Relaxed structures from a DFT study of an ordered monolayer of the aminosilane C10H12F5NSi (O-H* + R-SiMe2(NMe2) → O-SiMe2R* + HNMe2, R = pentafluorophenyl) on hydroxylated α-Al2O3(0001), with 15.3 bridging OH per nm²

They can include metastable forms, forms that only their symmetry keeps from distorting, and reference structures, such as a clean host or a free molecule. Many lattices were held, and may come from another functional. Learned potentials proposed many of the starting structures, and made any amorphous part.

A slab (35 Al, 16 C, 10 F, 25 H, 60 O and 2 Si atoms), relaxed in rev-vdW-DF2 with the first 25 atoms held:
148
Lattice="-9.881 7.7793 0 -2.6948 -7.7793 0 0 0 36" pbc="T T F"
Al -2.694 -7.779 1
Al -3.592 -3.111 1
Al -8.084 -1.556 1
Al -4.49 1.556 1
Al -8.982 3.112 1
O -5.887 -5.154 1.137
O -3.316 -4.77 1.137
O -7.807 -3.214 1.137
O -5.167 -2.522 1.137
O -2.294 -2.043 1.137
O -9.658 -0.966 1.137
O -6.786 -0.487 1.137
O -4.214 -0.102 1.137
O -1.574 0.59 1.137
O -11.277 1.069 1.137
O -8.705 1.453 1.137
O -6.065 2.146 1.137
O -10.557 3.702 1.137
O -7.684 4.181 1.137
O -9.604 6.121 1.137
Al -1.796 -5.186 2.002
Al -6.287 -3.63 2.002
Al -2.694 -0.518 2.002
Al -7.185 1.038 2.002
Al -8.084 5.705 2.002
Al -4.492 -5.704 2.302
Al -0.9 -2.592 2.301
Al -5.387 -1.036 2.305
Al -9.88 0.518 2.297
Al -6.286 3.632 2.296
O -2.914 -6.151 3.297
O -4.884 -4.112 3.301
O -2.081 -3.73 3.305
O -6.565 -2.175 3.3
O -3.806 -1.489 3.321
O -1.301 -1.006 3.3
O -11.062 -0.621 3.292
O -8.298 0.065 3.299
O -5.784 0.558 3.301
O -2.983 0.927 3.303
O -10.278 2.117 3.294
O -7.462 2.49 3.291
O -4.712 3.182 3.296
O -9.202 4.734 3.297
O -6.686 5.226 3.291
Al -3.594 -3.118 4.203
Al -8.082 -1.56 4.177
Al -0.004 -0.001 4.172
Al -4.491 1.564 4.186
Al -8.975 3.111 4.165
Al -6.286 -3.626 4.642
Al -7.18 1.039 4.638
Al -11.674 2.596 4.635
Al -8.087 5.707 4.633
Al -2.704 -0.523 4.658
O -3.289 -4.542 5.536
O -7.81 -2.981 5.493
O -4.968 -2.639 5.506
O -9.468 -1.075 5.49
O -6.956 -0.575 5.526
O -4.245 0.115 5.541
O -1.381 0.482 5.479
O -11.464 0.957 5.484
O -8.709 1.68 5.474
O -5.884 2.033 5.518
O -3.381 2.511 5.477
O -10.392 3.603 5.516
O -7.865 4.075 5.488
O -9.604 6.347 5.494
O -2.468 -2.164 5.561
Al -4.487 -5.701 6.407
Al -9.884 0.516 6.4
Al -6.282 3.639 6.434
Al -5.382 -1.067 6.452
Al -10.755 5.204 6.455
Al -9.001 3.129 6.743
Al -2.711 -7.758 6.767
Al -3.584 -3.1 6.838
Al -8.108 -1.521 6.776
Al -4.513 1.576 6.796
O -2.925 1.084 7.542
O -4.797 -4.218 7.609
O -6.558 -1.984 7.607
O -1.171 -1.091 7.634
O -11.047 -0.477 7.605
O -10.167 2 7.581
O -7.471 2.653 7.615
O -9.412 4.652 7.64
O -3.1 -6.226 7.673
H -2.296 -5.655 7.659
H -6.821 -4.025 7.675
O -4.023 -1.547 7.69
H -3.267 -0.912 7.694
O -8.514 0.017 7.67
H -7.782 0.678 7.683
O -4.893 3.133 7.651
O -6.55 5.125 7.665
H -8.655 5.282 7.712
O -5.586 0.566 7.924
O -2.123 -3.508 7.953
H -9.836 1.704 8.447
H -4.569 -4.481 8.515
H -6.383 -1.799 8.543
H -0.927 -1.333 8.545
H -10.806 -0.312 8.53
H -2.698 1.203 8.475
H -7.326 2.887 8.549
H -6.186 4.848 8.525
Si -1.98 -3.751 9.587
Si -5.493 0.673 9.569
H -11.232 1.638 9.92
H -3.085 0.186 9.982
H -3.378 1.966 10.035
H -9.761 2.687 10.033
H -3.88 -5.196 10.133
F -8.783 4.925 10.137
H -4.477 -3.493 10.191
H -5.423 -1.716 10.164
H -7.145 -1.171 10.158
C -3.784 0.979 10.288
C -10.833 2.61 10.251
C -3.629 -4.155 10.408
F -7.389 -4.033 10.363
C -6.112 -0.89 10.405
C -6.456 2.099 10.516
C -1.197 -2.279 10.618
C -9.698 5.719 10.756
F -8.365 0.703 10.877
C -5.833 3.281 10.951
C -7.626 1.789 11.225
H -10.947 2.647 11.348
H -3.87 0.94 11.385
H -3.49 -4.155 11.501
F -3.321 -1.648 11.531
C -1.973 -1.481 11.47
H -6.072 -0.764 11.499
F -10.497 -0.894 11.601
C -9.141 6.716 11.556
C -6.284 4.057 12.018
C -1.458 -0.501 12.318
C -8.103 2.521 12.311
C -9.968 7.514 12.341
F -8.308 -2.613 12.395
C -7.428 3.671 12.709
F -9.214 2.139 12.979
F -2.271 0.22 13.121
F -12.145 0.691 13.131
F -7.893 4.414 13.731

A slab (35 Al, 16 C, 10 F, 25 H, 60 O and 2 Si atoms), relaxed in rev-vdW-DF2 with the first 25 atoms held:
148
Lattice="-9.881 7.7793 0 -2.6948 -7.7793 0 0 0 36" pbc="T T F"
Al -2.694 -7.779 1
Al -3.592 -3.111 1
Al -8.084 -1.556 1
Al -4.49 1.556 1
Al -8.982 3.112 1
O -5.887 -5.154 1.137
O -3.316 -4.77 1.137
O -7.807 -3.214 1.137
O -5.167 -2.522 1.137
O -2.294 -2.043 1.137
O -9.658 -0.966 1.137
O -6.786 -0.487 1.137
O -4.214 -0.102 1.137
O -1.574 0.59 1.137
O -11.277 1.069 1.137
O -8.705 1.453 1.137
O -6.065 2.146 1.137
O -10.557 3.702 1.137
O -7.684 4.181 1.137
O -9.604 6.121 1.137
Al -1.796 -5.186 2.002
Al -6.287 -3.63 2.002
Al -2.694 -0.518 2.002
Al -7.185 1.038 2.002
Al -8.084 5.705 2.002
Al -4.491 -5.702 2.298
Al -5.389 -1.035 2.299
Al -9.879 0.519 2.299
Al -6.288 3.631 2.304
Al -10.779 5.183 2.299
O -2.914 -6.155 3.298
O -4.89 -4.109 3.301
O -2.084 -3.739 3.301
O -6.568 -2.176 3.299
O -3.817 -1.486 3.298
O -1.297 -1.003 3.287
O -11.061 -0.629 3.287
O -8.299 0.073 3.3
O -5.786 0.57 3.301
O -2.975 0.94 3.293
O -10.276 2.106 3.295
O -7.468 2.497 3.308
O -4.708 3.181 3.308
O -9.193 4.728 3.308
O -6.685 5.218 3.305
Al -3.598 -3.111 4.186
Al -8.081 -1.551 4.178
Al -4.483 1.563 4.182
Al -8.989 3.103 4.192
Al -9.879 7.771 4.159
Al -1.81 -5.194 4.64
Al -2.701 -0.514 4.627
Al -7.169 1.056 4.646
Al -8.076 5.693 4.642
Al -6.294 -3.623 4.651
O -3.342 -4.552 5.526
O -7.804 -2.985 5.514
O -4.986 -2.638 5.528
O -2.495 -2.152 5.475
O -9.467 -1.066 5.485
O -6.949 -0.588 5.493
O -4.215 0.145 5.483
O -1.389 0.47 5.481
O -11.453 0.937 5.476
O -8.678 1.69 5.529
O -5.901 2.073 5.549
O -3.36 2.539 5.53
O -10.371 3.576 5.482
O -9.609 6.325 5.489
O -7.869 4.076 5.574
Al -0.936 -2.611 6.389
Al -5.358 -1.018 6.434
Al -9.861 0.517 6.401
Al -4.472 -5.732 6.454
Al -6.297 3.681 6.537
Al -0.014 -0.016 6.735
Al -3.633 -3.099 6.804
Al -8.04 -1.531 6.764
Al -4.511 1.613 6.77
Al -9.005 3.135 6.812
O -3.079 -6.267 7.617
H -2.328 -5.626 7.64
O -2.07 -3.589 7.569
O -6.511 -2.024 7.627
O -1.188 -1.098 7.623
O -11.035 -0.533 7.619
O -8.484 0.008 7.647
O -5.661 0.471 7.617
O -2.966 1.117 7.611
O -10.189 1.974 7.598
O -9.156 -2.606 7.697
O -3.975 -1.521 7.65
H -3.189 -0.924 7.657
H -7.706 0.612 7.656
O -4.924 3.121 7.702
O -9.521 4.647 7.671
H -6.92 -3.964 7.764
H -8.894 5.377 7.812
H -7.274 5.714 7.766
O -4.623 -4.194 7.914
O -7.554 2.808 7.95
H -1.818 -3.378 8.481
H -0.926 -1.365 8.521
H -10.935 -0.224 8.538
H -5.361 0.2 8.502
H -9.921 1.743 8.504
H -6.447 -1.818 8.575
H -2.829 1.305 8.552
Si -4.386 -4.316 9.552
Si -7.535 2.687 9.616
H -7.261 0.242 9.709
H -1.983 -5.142 9.832
F -8.3 5.719 9.847
H -4.147 3.028 9.973
H -9.898 3.491 9.971
H -3.193 -6.388 10.179
F -1.725 -2.604 10.212
H -5.705 1.032 10.2
C -6.802 1.087 10.243
C -2.967 -5.315 10.275
H -3.144 1.594 10.337
H -9.794 1.714 10.259
C -5.879 -5.08 10.384
C -4.124 -2.602 10.44
C -9.27 2.68 10.357
F -6.466 -2.293 10.771
C -2.871 -2.091 10.777
C -6.818 4.087 10.772
C -7.366 5.37 10.782
C -5.176 -1.966 11.097
H -7.092 1.008 11.301
H -2.903 -5.077 11.353
H -9.157 2.827 11.445
H -5.843 -4.844 11.459
C -9.813 -1.437 11.742
C -2.653 -1.066 11.693
F -10.405 -0.219 11.658
F -1.404 -0.613 11.94
C -6.029 3.826 11.9
C -5.017 -0.998 12.089
F -5.493 2.596 12.131
C -3.739 -0.527 12.379
C -8.985 -1.737 12.818
F -6.075 -0.521 12.776
C -8.442 -3.013 12.895
F -3.554 0.432 13.302
F -8.737 -0.818 13.769
F -7.628 -3.335 13.925
